When O vacancy in the vicinity of the a-InGaZnO4/a-SiO2 interface (0.3 Å into the amorphous SiO2 from interface 1, total charge 0, reaction: the O vacancy + H2 → 2 H on its cations) is calculated with HSE (remark: one path at one site in one model; may include a change elsewhere in the stack; not checked against measurements), the relative energy of the initial state (zero: separated neutral site and H2 gas molecule) is 0.52 eV, the transition-state energy relative to the isolated neutral site and gas-phase H2 is 1.75 eV and the ΔE_FS vs. neutral site + H2(g) is -0.53 eV.